cubic NiMoSi in F-43m, #216, copper-on-nickel substitution (Cu_Ni), 1 in 8
functional: DFT (PBE)
D(E) averaged from about 0.4 eV below to about 0.4 eV above E_F: 1.004 states/eV per atom
spin polarization near the Fermi level: 13.11 %
cell spin magnetic moment: 11.99 μB
largest local spin magnetic moment μ_spin: 1.168 μB

cubic PtBaP in P2_13, #198, neutral phosphorus vacancy (V_P), 24-atom cell
functional: DFT (r2SCAN)
D(E) averaged from about 0.4 eV below to about 0.4 eV above E_F: 0.388 states/eV per atom

YTaSe6 in Pm
functional: DFT (r2SCAN)
D(E) averaged from about 0.4 eV below to about 0.4 eV above E_F: 0.244 states/eV per atom

hexagonal TaZr2C in P6_3/mmc, #194
functional: DFT (PBE)
D(E) averaged from about 0.4 eV below to about 0.4 eV above E_F: 0.833 states/eV per atom

trigonal V2Mo2S5Se3 in P3m1, #156, arsenic-on-selenium substitution (As_Se) (site 2 of 3), 16.7% As
functional: DFT-LDA
D(E) averaged from about 0.4 eV below to about 0.4 eV above E_F: 0.484 states/eV per atom
spin polarization near the Fermi level: -3.62 %
cell spin magnetic moment: 1.247 μB
largest local spin magnetic moment μ_spin: 0.387 μB

rhombohedral TaZrC2 in R-3m, #166
functional: DFT (r2SCAN)
D(E) averaged from about 0.4 eV below to about 0.4 eV above E_F: 0.266 states/eV per atom

TiPtSi2 in Pm, neutral Si-on-Pt antisite (next to 6 Si and 4 Ti), 32-atom cell
functional: DFT (r2SCAN)
D(E) averaged from about 0.4 eV below to about 0.4 eV above E_F: 0.531 states/eV per atom

trigonal Al3Pt2 in P-3m1, #164, neutral platinum self-interstitial (Pt_i), 30-atom cell
functional: DFT (PBEsol)
remark: doubtful
D(E) averaged from about 0.4 eV below to about 0.4 eV above E_F: 0.201 states/eV per atom

tetragonal WGe2 in I4/mmm, #139, gallium-on-germanium substitution (Ga_Ge), 1 in 18
functional: DFT (PBE)
D(E) averaged from about 0.4 eV below to about 0.4 eV above E_F: 0.292 states/eV per atom

monoclinic VNbTa2Ti2Si12 in C2, #5
functional: DFT (r2SCAN)
D(E) averaged from about 0.4 eV below to about 0.4 eV above E_F: 0.274 states/eV per atom
ΔH_mix relative to TiTaVSi6 (P2) and TiTaNbSi6 (P2): 1.834 meV atom⁻¹

B1 InP
functional: vdW-DF
remark: doubtful
D(E) averaged from about 0.4 eV below to about 0.4 eV above E_F: 0.499 states/eV per atom

tetragonal AlAgMn2 in P4/mmm, #123, copper-on-manganese substitution (Cu_Mn), 6.25% Cu
functional: DFT-LDA
remark: not the ground state
D(E) averaged from about 0.4 eV below to about 0.4 eV above E_F: 0.850 states/eV per atom
spin polarization near the Fermi level: -18.74 %
cell spin magnetic moment: 38.38 μB
largest local spin magnetic moment μ_spin: 2.577 μB